Computed values

O_i in a-In-Ga-Zn-O (In:Ga:Zn = 10:1:1), at a site where it relaxes in charge state 0 to a peroxide ion, with O–In bonds of 2.18 and 2.26 Å on one O and 2.16 and 2.22 Å on the other | HSE06 (relaxed in HSE06) (remark: a learned potential made the glass; not checked against measurements, and a related check on crystals missed; one site in one model) | effective electron–electron correlation energy U: -0.66 eV
an O vacancy in amorphous In-Zn oxide (In:Zn = 1:1), 162-atom sample no. 4 | DD-PBE0 + transition-state theory with r2SCAN prefactors (remark: a learned potential made the glass; not checked against measurements; the highest saddle's energy is only estimated) | base-10 logarithm of the defect diffusivity in cm²/s at 400 °C, Fermi energy at the conduction band edge, with trapping at charge 0: -12.3
amorphous In-Ga oxide (In:Ga = 2:1), O atom (bonded to 3 In and 1 Ga; 2.41 Å from the defect) at interstitial H (charge -1; as H on metal; nearest metals In at 1.8 Å, In at 2.2 Å, Ga at 2.3 Å, In at 2.6 Å and Ga at 3.5 Å) | r2SCAN (remark: not checked against measurements; a learned potential made the glass; usually not the lowest form at this charge; without the cell's charged background, about 0.2 eV higher per unit of positive charge; with the core hole its sign may differ) | initial-state O 1s core-level binding energy shift relative to the O average in the defect-free film: 0.20 eV | initial-state O 1s core-level binding energy shift relative to the same atom in the defect-free structure: -0.10 eV
monoclinic HfO2, C-for-O substitution (C(O)), O site with 3 Hf ligands, mean bond length 2.08 Å, net spin moment 0 μB when the charge is +2 and 1 μB when it is +1, metastable geometry at charge +2 | HISS (remark: one charge is never the lowest (negative U); the spin is unsure; a lower electronic state was found; this method missed its lab check) | double donor level (+2/+1) above Ev: 3.30 eV | double donor level (+2/+1) below Ec: 3.28 eV
AlAs, Ir-for-Al substitution (Ir(Al)) | r2SCAN | Bader charge of the Ir atom in charge state +2: -0.17 e
wz-AlN:Mg,Ti with 16.7% Mg and 16.7% Ti as percentages of all cation sites, zero external stress, single Al32Mg8Ti8N48 SQS cell, concerted ferroelectric switching via layered hexagonal geometry | LDA (remark: the same calculation in r2SCAN+rVV10 missed its lab check; real films switch at far lower fields) | intrinsic Ec from the steepest slope of the path (forward): 11.7 MV/cm | Ec,int from the path's maximum slope, backward direction: 11.3 MV/cm
the reaction CNH* → CN* + H* on Cu(111) | harmonic transition-state theory on optB88-vdW//rev-vdW-DF2 (remark: the same calculation in rev-vdW-DF2 missed its lab check on barriers) | log10 kf(200 °C) in s⁻¹: 3.8 | log10 kf(300 °C) in s⁻¹: 5.3 | log10 kf(400 °C) in s⁻¹: 6.4 | log10 of the reverse rate constant in s⁻¹ at 300 °C, per site at unit coverages: 2.8
m-ZrO2, Co-for-Zr substitution (Co(Zr)) | r2SCAN with HSE06 band edges (remark: a charge may not be stable; this method missed its lab check) | lowest thermodynamically stable charge state: -3 e